Calculations on Au$_{\mathrm{i}}$ diffusion in TiB$_{2}$ (titanium diboride) [P6/mmm] with PBEsol on r²SCAN geometries (remark: not checked against measurements; may not be converged with the cell's size) yield a solution energy at the highest saddle (against bulk Au) of 14.11 eV.
With optB86b-vdW on r²SCAN geometries, we obtain for Mo$_{\mathrm{i}}$ diffusion in TaN (tantalum nitride) [P-62m] (remark: not checked against measurements; may not be converged with the cell's size; a lower path may be missing) a solution energy at the highest saddle (against bulk Mo) of 11.11 eV.
With RPBE on r²SCAN geometries, we obtain for Sn$_{\mathrm{i}}$ diffusion in ZrB$_{2}$ (zirconium diboride) [P6/mmm] (remark: not checked against measurements; may not be converged with the cell's size; a lower path may be missing) a solution energy at the highest saddle (against bulk Sn) of 15.19 eV.